{"compound": "V6IrSi", "space_group": "Pm-3", "method": "DFT-r2SCAN", "crystal density [g cm⁻³]": 8.31, "energy above the lowest-energy combination of other phases [meV atom⁻¹]": 19, "cohesion energy [eV per atom]": 5.49, "total density of states (TDOS) at EF [per eV per atom]": 1.04}
{"compound": "Mg2Ni3Si", "space_group": "No. 166", "method": "DFT-PBE", "crystal density [g cm⁻³]": 5.25, "energy above the lowest-energy combination of other phases [meV atom⁻¹]": -36, "cohesion energy [eV per atom]": 4.11, "total density of states (TDOS) at EF [per eV per atom]": 0.38}
{"compound": "ScBr3", "space_group": "R-3", "method": "r²SCAN+D4", "crystal density [g cm⁻³]": 3.86, "energy above the lowest-energy combination of other phases [meV atom⁻¹]": -341, "experiment": "density = 3.91 g/cm³ (293 K)"}
{"compound": "(PH4)(HF2)", "space_group": "No. 113", "method": "r²SCAN+D4", "crystal density [g cm⁻³]": 1.68, "energy above the lowest-energy combination of other phases [meV atom⁻¹]": 32}
{"compound": "W2O3", "space_group": "R-3c", "system": "no spin", "method": "DFT-PBE", "crystal density [g cm⁻³]": 12.78, "cohesion energy [eV per atom]": 6.72, "total density of states (TDOS) at EF [per eV per atom]": 0.10}
{"compound": "Na2CuV2F14", "space_group": "No. 2", "method": "r²SCAN+U+rVV10", "crystal density [g cm⁻³]": 3.32, "energy above the lowest-energy combination of other phases [meV atom⁻¹]": 20}
{"compound": "IrTeCl", "space_group": "No. 147", "method": "r²SCAN+D4", "crystal density [g cm⁻³]": 8.20, "energy above the lowest-energy combination of other phases [meV atom⁻¹]": 89}
{"compound": "skutterudite YOs4P12", "method": "r²SCAN+rVV10", "crystal density [g cm⁻³]": 7.74, "energy above the lowest-energy combination of other phases [meV atom⁻¹]": 44, "cohesion energy [eV per atom]": 5.45, "total density of states (TDOS) at EF [per eV per atom]": 0.26}
{"compound": "FeCo4Ge3", "space_group": "No. 229", "method": "DFT-r2SCAN", "crystal density [g cm⁻³]": 8.96, "cohesion energy [eV per atom]": 4.46, "total density of states (TDOS) at EF [per eV per atom]": 0.128}
{"compound": "CsCl-type LuCd", "method": "DFT-r2SCAN", "crystal density [g cm⁻³]": 9.87, "cohesion energy [eV per atom]": 3.02, "total density of states (TDOS) at EF [per eV per atom]": 0.603}
{"compound": "MgZrGe", "space_group": "No. 139", "method": "DFT-PBE", "crystal density [g cm⁻³]": 5.41, "energy above the lowest-energy combination of other phases [meV atom⁻¹]": 27, "cohesion energy [eV per atom]": 4.35, "total density of states (TDOS) at EF [per eV per atom]": 0.43}
{"compound": "Cu2MnTe2", "space_group": "No. 115", "method": "r²SCAN+rVV10", "crystal density [g cm⁻³]": 6.30, "energy above the lowest-energy combination of other phases [meV atom⁻¹]": 134, "cohesion energy [eV per atom]": 3.48}
{"compound": "Zr4Ru4Rh3As6", "space_group": "No. 139", "method": "DFT-PBE", "crystal density [g cm⁻³]": 9.19, "cohesion energy [eV per atom]": 5.83, "total density of states (TDOS) at EF [per eV per atom]": 0.52}
{"compound": "dicopper antimonide (Cu2Sb)", "space_group": "No. 129", "method": "DFT-PBE", "crystal density [g cm⁻³]": 8.27, "energy above the lowest-energy combination of other phases [meV atom⁻¹]": 22, "cohesion energy [eV per atom]": 3.22, "total density of states (TDOS) at EF [per eV per atom]": 0.31, "experiment": "density = 8.339 g/cm³"}
{"compound": "CeNiGa", "space_group": "No. 189", "method": "DFT-r2SCAN", "crystal density [g cm⁻³]": 8.29, "energy above the lowest-energy combination of other phases [meV atom⁻¹]": -44, "cohesion energy [eV per atom]": 4.42, "total density of states (TDOS) at EF [per eV per atom]": 0.64}
{"compound": "Ra2YPaO6", "space_group": "No. 148", "method": "DFT-r2SCAN", "crystal density [g cm⁻³]": 8.32, "cohesion energy [eV per atom]": 6.63}
{"compound": "Mg2Zr7Pt", "space_group": "No. 99", "method": "DFT-r2SCAN", "crystal density [g cm⁻³]": 6.59, "cohesion energy [eV per atom]": 5.10, "total density of states (TDOS) at EF [per eV per atom]": 0.825}
{"compound": "SnBi2", "space_group": "No. 166", "method": "DFT-r2SCAN", "crystal density [g cm⁻³]": 7.82, "cohesion energy [eV per atom]": 2.56, "total density of states (TDOS) at EF [per eV per atom]": 0.142}
{"compound": "YCI", "space_group": "No. 12", "method": "r²SCAN+rVV10", "crystal density [g cm⁻³]": 5.14, "energy above the lowest-energy combination of other phases [meV atom⁻¹]": -20, "cohesion energy [eV per atom]": 5.56, "total density of states (TDOS) at EF [per eV per atom]": 0.33}
{"compound": "SrMnCuAs2", "space_group": "No. 119", "method": "DFT-r2SCAN", "crystal density [g cm⁻³]": 5.74, "cohesion energy [eV per atom]": 3.69, "total density of states (TDOS) at EF [per eV per atom]": 0.223}
{"compound": "CuRhTeSe3", "space_group": "No. 2", "method": "DFT-r2SCAN", "crystal density [g cm⁻³]": 7.27, "energy above the lowest-energy combination of other phases [meV atom⁻¹]": 44, "cohesion energy [eV per atom]": 3.49, "total density of states (TDOS) at EF [per eV per atom]": 0.30}
{"compound": "V3CN", "space_group": "No. 1", "method": "DFT-r2SCAN", "crystal density [g cm⁻³]": 6.00, "energy above the lowest-energy combination of other phases [meV atom⁻¹]": 28, "cohesion energy [eV per atom]": 6.18, "total density of states (TDOS) at EF [per eV per atom]": 0.52}
{"compound": "Ti4MoAl4", "space_group": "No. 139", "method": "DFT-r2SCAN", "crystal density [g cm⁻³]": 4.57, "cohesion energy [eV per atom]": 4.63, "total density of states (TDOS) at EF [per eV per atom]": 0.76}
{"compound": "Zr2TaAlB8", "space_group": "No. 191", "method": "DFT-r2SCAN", "crystal density [g cm⁻³]": 6.92, "energy above the lowest-energy combination of other phases [meV atom⁻¹]": 52, "cohesion energy [eV per atom]": 6.73, "total density of states (TDOS) at EF [per eV per atom]": 0.20}
{"compound": "ZrGeTe", "space_group": "I4/mmm", "method": "DFT-r2SCAN", "crystal density [g cm⁻³]": 7.37, "cohesion energy [eV per atom]": 4.78, "total density of states (TDOS) at EF [per eV per atom]": 0.29, "experiment": "ZrGeTe (tetragonal, P4/nmm): density = 7.51 g/cm³ (directly measured, not X-ray)"}
{"compound": "GaIrO4", "space_group": "No. 65", "system": "no spin", "method": "DFT-r2SCAN", "crystal density [g cm⁻³]": 8.69, "cohesion energy [eV per atom]": 4.86, "total density of states (TDOS) at EF [per eV per atom]": 0.427}
{"compound": "Zr2Fe3Ga", "space_group": "No. 194", "method": "DFT-r2SCAN", "crystal density [g cm⁻³]": 7.65, "energy above the lowest-energy combination of other phases [meV atom⁻¹]": 17, "cohesion energy [eV per atom]": 5.03, "total density of states (TDOS) at EF [per eV per atom]": 0.80}
{"compound": "CrMnOsAl", "space_group": "No. 216", "method": "DFT-r2SCAN", "crystal density [g cm⁻³]": 9.88, "energy above the lowest-energy combination of other phases [meV atom⁻¹]": 80, "cohesion energy [eV per atom]": 4.80, "total density of states (TDOS) at EF [per eV per atom]": 0.58}
{"compound": "(ClO2F)(ClF3)", "space_group": "No. 1", "method": "r²SCAN+rVV10", "crystal density [g cm⁻³]": 2.37, "energy above the lowest-energy combination of other phases [meV atom⁻¹]": 15, "cohesion energy [eV per atom]": 1.99}
{"compound": "silver hexafluorotantalate (AgTaF6)", "space_group": "No. 132", "method": "DFT-r2SCAN", "crystal density [g cm⁻³]": 5.69, "cohesion energy [eV per atom]": 4.98}
{"compound": "HfOCl", "space_group": "No. 59", "method": "r²SCAN+rVV10", "crystal density [g cm⁻³]": 7.01, "energy above the lowest-energy combination of other phases [meV atom⁻¹]": 274, "cohesion energy [eV per atom]": 6.22, "total density of states (TDOS) at EF [per eV per atom]": 0.33}
{"compound": "tetragonal germanium monophosphide", "method": "r²SCAN+D4", "crystal density [g cm⁻³]": 4.88, "energy above the lowest-energy combination of other phases [meV atom⁻¹]": 76, "total density of states (TDOS) at EF [per eV per atom]": 0.19, "experiment": "density = 4.9 g/cm³ (tetragonal high-pressure phase (distorted NaCl), quenched, X-ray density)"}